Within r2SCAN, tetragonal GaAlNi2Mn2Nb2 (space group P-4m2, no. 115) is found to have a density of 8.044 g/cm3, a mean nearest-neighbor separation of 2.574 angstrom, a mean nearest-neighbour (NN) distance of aluminum for a coordination number of 8 of 2.572 angstrom and a mean nearest-neighbour (NN) distance of gallium for a coordination number of 8 of 2.579 angstrom.
the orthorhombic Cu5Ni (010) surface (space group Amm2, no. 38) (7.5 Å film) was studied in vdW-DF2, where its WF equals 4.8 eV.
Within PBEsol, a Sn substitutional on Bi in cubic BiScBa2O6 (space group Fm-3m, no. 225) (1 in 4) (remark: doubtful) is found to have a net magnetic moment of the simulation cell (spin only) of 0.301 Bohr magnetons and a largest on-site spin moment of 0.027 Bohr magnetons.
Within optB88-vdW, a Bi substitutional on Se (site 3 of 4) in trigonal TiHf3Se4Te4 (space group P3m1, no. 156) (1 in 12) is found to have an average DOS within approximately ±0.4 eV of the Fermi level of 0.401 states/eV per atom.